Computed values

Task: estimate the r2SCAN+D3(BJ) result for a Sb atom occupying a Ta lattice site (Sb$_{\mathrm{Ta}}$) (13-fold site) in Ta$_{2}$Se (P4/nmm, No. 129) (25% Sb).
Answer: unit-cell edge length a 3.453 Å, cell length c 9.798 Å, doped-site bond distance d$_{avg}$, averaged over the 13 nearest neighbours 3.066 Å and relative change in volume per atom 3.948 %